Compound & Space group & Case & Functional & Energy relative to the unstrained cell [meV/atom] & Mean in-plane stress, positive in tension [GPa] \\
\hline
ZnAl2Se4 & R-3m & +3% biaxial strain in the (0001) plane, other dimensions held & MACE-MPA-0+D3(BJ) (machine-learned potential) & 15.96 & 3.440 \\